Simulation summary

formula & symmetry & system & method & result \\
\hline
GaO & Immm & (010) surface, 7.9 Å film & HSE06 & ionization potential (IP) 5.88 eV \\
Ba2MoO4 & I4/mmm & (001) surface, 20.2 Å film & PBEsol & WF 1.03 eV \\